Computed values

r2SCAN run on amorphous Al62.5Cu25Fe12.5 (remark: a learned potential made the glass; some cells are partly ordered; this method failed its lab check) finished: lattice thermal conductivity κL at 300 K = 0.67 W/m-K
r2SCAN run on a-Co-Nb-Zr (10 at.% Nb and 5 at.% Zr, balance Co) (remark: a learned potential made the glass; some cells are partly ordered; this method failed its lab check) finished: lattice thermal conductivity κL at 300 K = 0.91 W/m-K
r2SCAN run on a-Co-Nb-W (17 at.% Nb and 14 at.% W, balance Co) (remark: a learned potential made the glass; this method failed its lab check) finished: lattice thermal conductivity κL at 300 K = 0.70 W/m-K
r2SCAN run on a-Fe-P-Si-B (18 at.% P, 7 at.% Si and 5 at.% B, balance Fe) (remark: a learned potential made the glass; this method failed its lab check) finished: lattice thermal conductivity κL at 300 K = 0.81 W/m-K
r2SCAN run on a-Co-P-Mo-B (20 at.% P, 6 at.% Mo and 5 at.% B, balance Co) (remark: a learned potential made the glass; this method failed its lab check) finished: lattice thermal conductivity κL at 300 K = 0.80 W/m-K
r2SCAN run on a-Co-Ta-Zr (5 at.% Ta and 4 at.% Zr, balance Co) (remark: a learned potential made the glass; some cells are partly ordered; this method failed its lab check) finished: lattice thermal conductivity κL at 300 K = 0.91 W/m-K
r2SCAN run on a-Fe-B-Si (14 at.% B and 13 at.% Si, balance Fe) (remark: a learned potential made the glass; this method failed its lab check) finished: lattice thermal conductivity κL at 300 K = 0.89 W/m-K
r2SCAN run on a-Co-Nb-Si-Al (18 at.% Nb, 17 at.% Si and 7 at.% Al, balance Co) (remark: a learned potential made the glass; some cells are partly ordered; this method failed its lab check) finished: lattice thermal conductivity κL at 300 K = 0.79 W/m-K
r2SCAN run on a-Fe-B-Si (24 at.% B and 15 at.% Si, balance Fe) (remark: a learned potential made the glass; this method failed its lab check) finished: lattice thermal conductivity κL at 300 K = 0.83 W/m-K
r2SCAN run on amorphous Fe84B10Co6 (remark: a learned potential made the glass; this method failed its lab check) finished: lattice thermal conductivity κL at 300 K = 1 W/m-K
r2SCAN run on a-Co-Y-B (24 at.% Y and 7 at.% B, balance Co) (remark: a learned potential made the glass; this method failed its lab check) finished: lattice thermal conductivity κL at 300 K = 0.60 W/m-K
r2SCAN run on amorphous Co62B29C9 (remark: a learned potential made the glass; this method failed its lab check) finished: lattice thermal conductivity κL at 300 K = 0.88 W/m-K
r2SCAN run on a-Co-P-B (18 at.% P and 12 at.% B, balance Co) (remark: a learned potential made the glass; this method failed its lab check) finished: lattice thermal conductivity κL at 300 K = 0.84 W/m-K
r2SCAN run on a-Co-B-P (20 at.% B and 14 at.% P, balance Co) (remark: a learned potential made the glass; this method failed its lab check) finished: lattice thermal conductivity κL at 300 K = 0.84 W/m-K
r2SCAN run on amorphous Fe75P15C10 (remark: a learned potential made the glass; this method failed its lab check) finished: lattice thermal conductivity κL at 300 K = 0.82 W/m-K
r2SCAN run on a-Co-Si-B-Zr (18 at.% Si, 16 at.% B and 8 at.% Zr, balance Co) (remark: a learned potential made the glass; this method failed its lab check) finished: lattice thermal conductivity κL at 300 K = 0.75 W/m-K
r2SCAN run on a-Co-B-Ta (25 at.% B and 10 at.% Ta, balance Co) (remark: a learned potential made the glass; this method failed its lab check) finished: lattice thermal conductivity κL at 300 K = 0.71 W/m-K
r2SCAN run on a-Fe-B-Cr (15 at.% B and 5 at.% Cr, balance Fe) (remark: a learned potential made the glass; this method failed its lab check) finished: lattice thermal conductivity κL at 300 K = 0.95 W/m-K
r2SCAN run on a-Fe-B-Zr (18 at.% B and 11 at.% Zr, balance Fe) (remark: a learned potential made the glass; this method failed its lab check) finished: lattice thermal conductivity κL at 300 K = 0.79 W/m-K
r2SCAN run on a-Fe-Ni-B (21 at.% Ni and 15 at.% B, balance Fe) (remark: a learned potential made the glass; this method failed its lab check) finished: lattice thermal conductivity κL at 300 K = 0.98 W/m-K
r2SCAN run on a-Fe-Zr-P (20 at.% Zr and 18 at.% P, balance Fe) (remark: a learned potential made the glass; this method failed its lab check) finished: lattice thermal conductivity κL at 300 K = 0.67 W/m-K
r2SCAN run on a-W-Co (39 at.% Co, balance W) (remark: a learned potential made the glass; some cells are partly ordered; this method failed its lab check) finished: lattice thermal conductivity κL at 300 K = 0.55 W/m-K